Calculated properties

Compound; Case; Theory; Remark; Result
the 180° domain wall on (100) in polar orthorhombic (Pca21) HfO2; with the tetragonal pattern reversed and the polar layers in register, strained across the polar axis by 0% along a and +3% along b; HSE06 on r²SCAN+rVV10 geometries; not checked against measurements; "calculated E_gap (of a single domain, on the supercell's k-mesh) 6.05 eV; calculated E_gap (with the walls, on the supercell's k-mesh) 6.00 eV; VBM energy measured from the VBM of a single domain -0.01 eV; change in conduction band minimum from the single-domain value -0.07 eV"
wurtzite AlN alloyed with In at 33.3% of the cation sites; uniform switching path through layered-hexagonal, (0001) film, ε_biax = 0%, one quasirandom Al32In16N48 cell; DFT-LDA; "the same calculation in r2SCAN+rVV10 missed its lab check; real films switch at far lower fields"; "ideal coercive field from the steepest point of the switching energy profile, forward 41.0 MV/cm; intrinsic coercive field from the maximum slope of the switching path, backward 41.3 MV/cm"
gas-phase dissociative ionization e⁻ + Ni(CO)3(PMe3) → Ni(CO)3⁺ + PMe3 + 2 e⁻; -; r²SCAN-D4//ωB97X-D3(BJ); "not checked against measurements; the double hybrid and the other functionals disagree"; thermochemical threshold E_th(0 K) 10.30 eV
a-InGaZnO4 (low density, 5.24 g/cc); "O atom (bonded to 2 In and 1 Ga; 2.81 Å from the defect) at an O vacancy (charge +2; the missing O was bonded to 2 Ga and 1 Zn; nearest metals Zn at 2.3 Å, Ga at 2.5 Å, Ga at 2.7 Å, In at 3.3 Å and Ga at 3.8 Å)"; LAK on r²SCAN geometries; "such values missed their lab check; a learned potential made the glass; includes a lasting rearrangement of the glass; the sign means little, as η is near 1"; oxygen-17 quadrupolar coupling C_Q -2.77 MHz